First-principles data

According to RPBE, Cu6ZnAl(111) (space group Fm-3m, #225) (remark: on the Cu3Zn side of (111), nearest to Cu) has a DFT-RPBE H2 dissociation barrier starting from the gas-phase molecule of 0.82 eV and a RPBE transition-state energy for H2 dissociation of 0.82 eV.
According to RPBE, Ti2CuGa5(112) (space group P4/mmm, #123) has a DFT-RPBE H2 dissociation barrier starting from the gas-phase molecule of 0.22 eV, a DFT-RPBE H2 dissociation barrier relative to the adsorbed molecule of 0.49 eV, a RPBE transition-state energy for H2 dissociation of 0.22 eV, a DFT-RPBE adsorption energy Ead of molecularly adsorbed H2 of -0.27 eV and a DFT-RPBE energy of side-by-side H2 dissociation products of -0.47 eV.
At the RPBE level, LaNiGe2(131) (space group Cmcm, #63) shows a DFT-RPBE H2 dissociation barrier starting from the gas-phase molecule of 0.12 eV, a DFT-RPBE H2 dissociation barrier relative to the adsorbed molecule of 0.23 eV, a RPBE transition-state energy for H2 dissociation of 0.12 eV, a DFT-RPBE adsorption energy Ead of molecularly adsorbed H2 of -0.11 eV and a DFT-RPBE energy of side-by-side H2 dissociation products of -0.02 eV.
According to RPBE, RhGa3(110) (space group Cmcm, #63) has a DFT-RPBE H2 dissociation barrier starting from the gas-phase molecule of 0.61 eV, a RPBE transition-state energy for H2 dissociation of 0.55 eV and a DFT-RPBE energy of side-by-side H2 dissociation products of 0.35 eV.
According to RPBE, Mn3SnC(100) (space group Pm-3m, #221) (remark: on the Mn2C side of (100), nearest to Mn) has a DFT-RPBE H2 dissociation barrier starting from the gas-phase molecule of 0.24 eV and a DFT-RPBE energy of side-by-side H2 dissociation products of -0.40 eV.
At the RPBE level, the (100) surface of ThCoGe3 (space group I4mm) shows a DFT-RPBE H2 dissociation barrier starting from the gas-phase molecule of 0.37 eV.
According to RPBE, Ti3WC4(100) (space group Pm-3m, #221) has a DFT-RPBE H2 dissociation barrier starting from the gas-phase molecule of 0.76 eV, a RPBE transition-state energy for H2 dissociation of 0.76 eV and a DFT-RPBE energy of side-by-side H2 dissociation products of 0.69 eV.
According to RPBE, SmAg2Ge2(103) (space group I4/mmm, #139) has a DFT-RPBE H2 dissociation barrier starting from the gas-phase molecule of 0.66 eV, a DFT-RPBE energy of side-by-side H2 dissociation products of 0.37 eV and a RPBE transition-state energy for H2 dissociation of 0.66 eV.
According to RPBE, TmRuSi(001) (space group P4/nmm, #129) has a DFT-RPBE H2 dissociation barrier starting from the gas-phase molecule of 0.20 eV, a DFT-RPBE H2 dissociation barrier relative to the adsorbed molecule of 0.26 eV, a RPBE transition-state energy for H2 dissociation of 0.20 eV, a DFT-RPBE adsorption energy Ead of molecularly adsorbed H2 of -0.05 eV and a DFT-RPBE energy of side-by-side H2 dissociation products of -0.24 eV.
At the RPBE level, the (110) surface of ZrPdAu (space group I4mm) shows a DFT-RPBE H2 dissociation barrier starting from the gas-phase molecule of 0.44 eV, a RPBE transition-state energy for H2 dissociation of 0.44 eV and a DFT-RPBE energy of side-by-side H2 dissociation products of -0.15 eV.
At the RPBE level, TaSiAs(001) (space group P4/nmm, #129) (remark: on (001), nearest to As and Ta) shows a DFT-RPBE H2 dissociation barrier starting from the gas-phase molecule of 1.21 eV, a RPBE transition-state energy for H2 dissociation of 1.21 eV and a DFT-RPBE energy of side-by-side H2 dissociation products of 0.53 eV.
At the RPBE level, the (0001) surface of Ti2InN (space group P63/mmc) shows a DFT-RPBE H2 dissociation barrier starting from the gas-phase molecule of 0.20 eV, a RPBE transition-state energy for H2 dissociation of 0.20 eV and a DFT-RPBE energy of side-by-side H2 dissociation products of -2.44 eV.
At the RPBE level, Mg2Rh2Al(001) (space group I4/mmm, #139) (remark: on (001), nearest to Mg) shows a DFT-RPBE H2 dissociation barrier starting from the gas-phase molecule of 1.10 eV and a RPBE transition-state energy for H2 dissociation of 1.10 eV.
At the RPBE level, the (001) surface of ZrAgAu (space group Cmcm) shows a DFT-RPBE H2 dissociation barrier starting from the gas-phase molecule of 0.41 eV, a DFT-RPBE H2 dissociation barrier relative to the adsorbed molecule of 0.60 eV, a RPBE transition-state energy for H2 dissociation of 0.41 eV, a DFT-RPBE adsorption energy Ead of molecularly adsorbed H2 of -0.19 eV and a DFT-RPBE energy of side-by-side H2 dissociation products of 0.09 eV.
According to RPBE, TiNbSi3Sb(010) (space group Cmcm, #63) (remark: on (010), nearest to Nb) has a DFT-RPBE H2 dissociation barrier starting from the gas-phase molecule of 1.26 eV, a RPBE transition-state energy for H2 dissociation of 1.26 eV and a DFT-RPBE energy of side-by-side H2 dissociation products of 0.93 eV.